First-principles data

With PBEsol on HSE06 geometries, we obtain for Cu<sub>In</sub> in bixbyite In<sub>2</sub>O<sub>3</sub> in No. 206 (charge 0, spin 1, on the In site with 6 O at a mean 2.18 Å, about S6 symmetry, nucleus: In with 6 O at 2.13 to 2.24 Å, 3.81 Å from the atom with the most spin, mean of 6 alike) a net spin on the atom (in its Voronoi cell) of 0.003 electrons.
With ωB97M-V//ωB97X-D3(BJ), we obtain for gaseous OsH3⁻ (triplet, anion of: osmium trihydride) (remark: a ground state's spin is unsure) an electronic energy of the singlet relative to the triplet of 0.11 eV and an electronic energy of the quintet relative to the triplet of 0.34 eV.
With r2SCAN-D4//ωB97X-D3(BJ), we obtain for dissociative electron ionisation of isolated CoF<sub>2</sub>(OH) (products: CoF<sub>2</sub>, OH⁺, 2 e⁻) (remark: not checked against measurements) a thermochemical threshold energy at 0 K of 15.71 eV.
Calculations on the decomposition of chemisorbed or physisorbed CH<sub>3</sub>CH<sub>2</sub>CH<sub>2</sub>CH<sub>3</sub> to surface-bound CH<sub>3</sub>CH<sub>2</sub>CH<sub>2</sub>CH<sub>2</sub> and H on Co/Si-terminated CoSi(100) with RPBE//rev-vdW-DF2 (remark: not checked against measurements) yield a reaction energy (each species adsorbed separately) of 0.43 eV.
With harmonic transition-state theory on rev-vdW-DF2, we obtain for Mo(NH<sub>2</sub>)Cl<sub>3</sub>* → Mo(NH)Cl<sub>3</sub>* + H* on the Mo/N-terminated β-Mo<sub>2</sub>N(001) surface (remark: this method missed its lab check on barriers; the program warned about an electronic state) a log10 of the backward rate constant in s⁻¹ (300 °C, per site at unit coverages) of 1.9.
With r2SCAN+rVV10 with PBEsol's Born charges and ε∞, we obtain for Ba-doped SrTiO<sub>3</sub> perovskite (1 Ba replacing Sr per 4 f.u.) ((111) film at -2% biaxial strain, space group Pm, pseudocubic axes a ≤ b ≤ c, single domain at 0 K and fixed strain) (remark: this method missed its lab check; functionals disagree on how polar it is; for one orientation of the dopants; seems to include a switch that may be irreversible; the cell is polar, so this may be a frozen ferroelectric's response; r2SCAN+rVV10 missed a lab check of how strain shifts anatase's soft mode; omits the quantum motion that keeps real SrTiO3 non-polar) a polarization induced by 1 MV/cm (normal to the film, in the softer sense) of 38.07 μC/cm² and an energy density stored at 1 MV/cm (normal to the film, in the softer sense) of 5.69 J/cm³.
With r2SCAN+rVV10, we obtain for the etch step *WF2 + *F → WF3(g) (the W is an adatom, and takes F from the terrace) on W(110) with 3.5×10¹⁴ cm⁻² F adsorbed on the terrace (1.13 nm² cell) (remark: not checked against measurements; a higher saddle may lie on the way; a lower path may exist) an activation barrier of 1.11 eV and a reverse barrier (from the adsorbed products) of 0.10 eV.
Calculations on the etch step Cl2(g) → Cl (on a further Si) + Cl (on a further Si), with the surface's Si-Si parted (the first reaction of Cl2 near the Si-Si back bond of (*Si)SiF3; once the site has reacted with 2 F2) on Si(100)-(2×1), with one F on each dimer atom (1.18 nm² cell) with RPBE//r2SCAN+rVV10 (remark: r2SCAN+rVV10 missed its lab check on barriers; a lower path may exist; another bond may react more easily) yield an activation barrier (from the adsorbed state) of 0.64 eV, a transition-state energy (relative to the separated reactants) of 0.85 eV, a reverse barrier of 3.25 eV and an overall barrier (largest rise from any state to a later one) of 0.85 eV.